Simulation summary

Nb$_{3}$CuN in Cmcm was studied in r2SCAN meta-GGA, where its closest Nb–N contact distance equals 2.15 angstrom and its closest Nb–Cu contact distance equals 2.63 angstrom.

Within r2SCAN meta-GGA, VW$_{2}$Cr in P4/mmm is found to have a closest V–W contact distance of 2.63 angstrom and a closest W–Cr contact distance of 2.63 angstrom.

Within r2SCAN+rVV10, Hg$_{3}$PaSe$_{2}$Br$_{6}$ in C2/m is found to have a closest Hg–Se contact distance of 2.51 angstrom and a closest Pa–Br contact distance of 2.70 angstrom.

Ba$_{12}$Pd$_{5}$Pt in C2/m was studied in r2SCAN+rVV10, where its closest Ba–Pt contact distance equals 3.11 angstrom and its closest Ba–Pd contact distance equals 3.15 angstrom.